Calculated properties

Q: What does DFT (PBEsol) give for Nb$_{3}$Ru (No. 225)?
A: The volume is 16.3 Å³ per atom.

Task: estimate the r2SCAN+D3(BJ) result for Al3Se2S2 (C2/m).
Answer: volume 18.6 Å³ per atom